Simulation summary

ωB97X-D3(BJ) gives gaseous Mg(NEtMe)2⁺ (doublet, cation of: bis(ethylmethylamido)magnesium) a shortest Mg-N distance (center to ligand) of 1.862 Å, a longest Mg-N distance (center to ligand) of 2.060 Å and a N-Mg-N angle of 174 degrees.